Be dopant on the Ga sublattice at the As-core Lomer dislocation (pure edge) in GaAs in F-43m (Burgers vector 1/2⟨110⟩, line along ⟨110⟩, glide plane (001), core structure: 5/7 ring, one defect per 16.0 Å of line) was studied in DFT (r2SCAN) (remark: the crystal between the cell's cores is strongly sheared), where its nearest-neighbor distance of Be at the dislocation core, charge state -1 equals 2.16 Å, its Löwdin charge on Be at the dislocation core in charge state -1 equals 1.38 e, its distance of the lowest-energy site from the dislocation core centre, charge state -1 equals 3.3 Å and its excess Voronoi cell volume in the defect-free core at its preferred segregation site (charge state -1) equals -6.4 %.